At the r2SCAN+rVV10 level, a Pd monomer on Zn(0001) shows a shortest adatom–Zn bond length at the global-minimum site of 2.39 angstrom, a had at the global-minimum site (zero at the clean surface's outermost atom) of 1.63 angstrom, a Bader partial charge at the energetically preferred site of -0.39 e and an adatom local spin magnetic moment, magnitude, by Hirshfeld analysis at the energetically most favorable site of 0.00 μ_B.